a freestanding Hf₀.₅Zr₀.₅O₂ membrane with (011) faces and 8 cation layers, derived from the polar oIII polymorph (Pca2_1) (polarization along the c axis, alternating Hf/Zr layers, bare surfaces) was studied in PBEsol on r2SCAN+rVV10 geometries (remark: not checked against measurements), where its energy of the crystal that it was cut from relative to the bulk monoclinic (P21/c) phase equals 55.2 meV per cation. Sc,Mo co-doped antipolar orthorhombic Pbca Hf₀.₅Zr₀.₅O₂ with 12.5% Sc and 6.25% Mo on the cation sites (unstressed, disorder represented by a single Hf₁₃Zr₁₃Sc₄Mo₂O₆₄ quasirandom cell) was studied in r2SCAN+rVV10, where its volume per cation site equals 32.97 Å³. Within rev-vdW-DF2, CH3CH(CH3)NCHCHNC(CH2)CH3 adsorbed on Al-terminated NiAl(100) (remark: this method missed its lab check) is found to have an adsorption energy (negative if bound) of -5.02 eV and a formation energy (against CH4(g), NH3(g) and H2(g)) of 4.60 eV. A surface Ta atom (bonded to H and 3 N, and to C and Si of the adsorbate; 0.1 Å above the adsorbate-free surface's top heavy atom) beside reacted SiMe3(NMe2) (split into C4H12NSi (on Ta), CH2 (on Ta) and H (on Ta)) on bare θ-TaN(0001), ending in Ta (at a coverage of 1.12/nm²) was studied in RPBE ΔSCF on r2SCAN+rVV10 geometries (remark: its lab check passed, but had no case like this; the surface is metastable, as it has a lower form; its calibration, in a metal, may not carry over; other products may be lower), where its core-level Ta 4f7/2 binding energy (from the Fermi level, calibrated to one measured line) equals 22.64 eV. Within r2SCAN+rVV10, an orthorhombic (Pca2_1) Hf₀.₅Zr₀.₅O₂(001) ferroelectric capacitor with W(110) electrodes at zero bias (8 cation planes thick, ordered alloy, bcc W strained to fit the film, single domain, polarization counted from cubic fluorite, with Ge in place of all the outermost cations at its top interface, polarized toward the top interface, planes counted from the interface that the polarization points away from) (remark: not checked against measurements; an interface reacted) is found to have a density of states at the Fermi level in cation plane 1 of 0.099 per eV per cation, a density of states at the Fermi level in cation plane 2 of 0.0064 per eV per cation, a density of states at the Fermi level in cation plane 3 of 0.00033 per eV per cation, a density of states at the Fermi level in cation plane 4 of 3.2e-05 per eV per cation, a density of states at the Fermi level in cation plane 5 of 0.00018 per eV per cation and a density of states at the Fermi level in cation plane 6 of 0.0014 per eV per cation. Within r²SCAN, a Ga atom (bonded to 4 O; 3.53 Å from the defect) at interstitial H (charge +1; as a hydroxyl; nearest metals Ga at 2.2 Å, In at 2.6 Å, In at 2.6 Å, In at 2.7 Å and In at 2.7 Å) in In-Ga-O in the amorphous phase (In:Ga at. ratio 3:1) (remark: not checked against measurements; a learned potential made the glass; without the cell's charged background, about 0.2 eV higher per unit of positive charge; with the core hole its sign may differ) is found to have an initial-state Ga 1s binding-energy shift (relative to its element's mean in the defect-free film) of 0.20 eV and an initial-state Ga 1s binding-energy shift (relative to the same atom without the defect) of 0.08 eV. Within r²SCAN, a Zn atom (bonded to 4 O and 1 H; to 4 O without the defect; 1.81 Å from the defect) at interstitial H (charge -1; as H on metal; nearest metals Zn at 1.7 Å, Zn at 1.8 Å, In at 2.9 Å, Zn at 3.0 Å and Zn at 3.2 Å) in In-Zn-O in the amorphous phase (In:Zn at. ratio 1:2) (remark: not checked against measurements; a learned potential made the glass; usually not the lowest form at this charge; without the cell's charged background, about 0.2 eV higher per unit of positive charge; with the core hole its sign may differ) is found to have an initial-state Zn 1s binding-energy shift (relative to its element's mean in the defect-free film) of 0.16 eV and an initial-state Zn 1s binding-energy shift (relative to the same atom without the defect) of -0.21 eV. Within r2SCAN on HSE06 geometries, Tc on Si's site in beta-Si3N4 in P63/m (charge 0, spin 1/2, about Cs symmetry) is found to have a net spin on all the N atoms of 0.25 electrons, a net spin on all the Si atoms of 0.04 electrons and a net spin on all the Tc atoms of 0.71 electrons.